Computed values

| Formula | Symmetry | Case | Method | Remark | Formation energy from the elements [eV atom⁻¹] |
|---|---|---|---|---|---|
| HgAg2SiS4 | Pmn21, no. 31 | - | r2SCAN | - | -0.43 |
| Zr2Nb2Se7Te | Pm, no. 6 | - | vdW-DF | doubtful: it includes the strain energy of another functional's geometry | -1.04 |
| MgZrGa6 | C2/m | C2/m order | r2SCAN | - | -0.25 |
| Ta2WAl | P4/mmm | - | SCAN | - | -0.14 |
| LiCu3Au4 | I4/mmm, no. 139 | - | MACE-MPA-0 (machine-learned potential) | - | -0.18 |
| Hf3VFe4 | P4/mmm | - | MACE-MPA-0 (machine-learned potential) | - | -0.23 |
| AuCdP | P63/mmc, no. 194 | - | HSE06 | doubtful: it includes the strain energy of another functional's geometry | 0.15 |
| Cu7W | Fm-3m, no. 225 | - | PBEsol | - | 0.34 |
| GaFePdHf | F-43m, no. 216 | - | PBEsol | not the ground state | -0.47 |
| V4C2SnPb | P-6m2, no. 187 | - | SCAN+rVV10 | doubtful: it includes the strain energy of another functional's geometry | -0.36 |
| LiTa8 | I4/mmm, no. 139 | - | PET-OMAD-S (machine-learned potential) | - | 0.16 |
| Pt2NbSnSe8 | P2/m, no. 10 | - | LDA | doubtful: it includes the strain energy of another functional's geometry | -0.40 |
| Cu3KS2 | R-3m, no. 166 | - | optB88-vdW | - | -0.46 |
| ZnMnF4 | P-1, no. 2 | - | PBEsol | not the ground state | -2.26 |
| Au2ScYGe2 | P3m1, no. 156 | - | rev-vdW-DF2 | - | -0.82 |
| Ti5Ge2Si3 | P2/m | - | WC | doubtful: it includes the strain energy of another functional's geometry | -0.55 |